First-principles data

r2SCAN-D4//ωB97X-D3(BJ) run on the gas-phase dissociative electron attachment e⁻ + EtC≡CEt → CH3CH2CCCH2⁻ + CH3, parent molecule: 3-hexyne (remark: not checked against measurements) finished: thermodynamic threshold (T = 0 K) = 2.19 eV
B2GP-PLYP-D3(BJ)//ωB97X-D3(BJ) run on ion-pair production in the gas phase (e + AlHI2 → AlHI⁺ + I⁻ + e) (remark: not checked against measurements) finished: thermodynamic threshold (T = 0 K) = 7.62 eV
r2SCAN-D4//ωB97X-D3(BJ) run on gas-phase ion-pair formation e⁻ + Se(vinyl)Cl → Se(vinyl)⁺ (rearranged) + Cl⁻ + e⁻ (remark: not checked against measurements; a ground state's spin is unsure) finished: thermodynamic threshold (T = 0 K) = 7.46 eV
CCSD(T)//ωB97X-D3(BJ) run on gas-phase electron-impact dissociative ionization e + SiO2 → SiO⁺ + O + 2e (remark: not checked against measurements) finished: thermodynamic threshold (T = 0 K) = 15.90 eV
ωB97M-V//ωB97X-D3(BJ) run on gas-phase reaction e + HfCl3(NH2) → HfCl2(NH2) + Cl⁺ + 2e (remark: not checked against measurements) finished: thermodynamic threshold (T = 0 K) = 18.27 eV
CCSD(T)//ωB97X-D3(BJ) run on the gas-phase dissociative electron attachment e⁻ + PH2Et → PHEt + H⁻ (remark: not checked against measurements) finished: thermodynamic threshold (T = 0 K) = 2.73 eV
PBE0-D3(BJ)//ωB97X-D3(BJ) run on gas-phase ion-pair formation e⁻ + CrMe → Cr⁺ + CH3⁻ + e⁻ (remark: not checked against measurements) finished: thermodynamic threshold (T = 0 K) = 9.00 eV
ωB97M-V//ωB97X-D3(BJ) run on gas-phase dissociative ionization e⁻ + HfH(iPr)3 → HfH(iPr)2⁺ (rearranged) + iPr + 2 e⁻ (remark: not checked against measurements) finished: thermodynamic threshold (T = 0 K) = 8.52 eV
PBE0-D3(BJ)//ωB97X-D3(BJ) run on gas-phase reaction e + GeFCl → GeCl + F⁺ + 2e (remark: not checked against measurements) finished: thermodynamic threshold (T = 0 K) = 22.73 eV
B2GP-PLYP-D3(BJ)//ωB97X-D3(BJ) run on COBr + Br⁻ channel of DEA to gaseous COBr2 (remark: not checked against measurements) finished: thermodynamic threshold (T = 0 K) = -0.90 eV
ωB97M-V//ωB97X-D3(BJ) run on gas-phase electron-impact dissociative ionization e + BHFCl → BHF⁺ + Cl + 2e (remark: not checked against measurements) finished: thermodynamic threshold (T = 0 K) = 13.21 eV
CCSD(T)//ωB97X-D3(BJ) run on reaction CuH2(g) + e⁻ → CuH⁻(g) + H(g) (remark: not checked against measurements) finished: thermodynamic threshold (T = 0 K) = 0.81 eV